Formula & Space group & System & Theory & Volume [Å³/atom] \\
\hline
ytterbium oxysulfide & #164 & under 12 GPa & r2SCAN meta-GGA & 14.2 \\